DFT results

Within r²SCAN, Pt2Cu3 (C2/m) is found to have an intraband plasma frequency of 4.97 eV, a root-mean-square Fermi velocity of 5.15 ×10⁵ m/s, a product of resistivity and mean free path of 12.0 ×10⁻¹⁶ Ω m², a ħω_p,min of 4.21 eV, a maximum plasma frequency of 5.79 eV and a best-axis ρλ of 10.0 ×10⁻¹⁶ Ω m².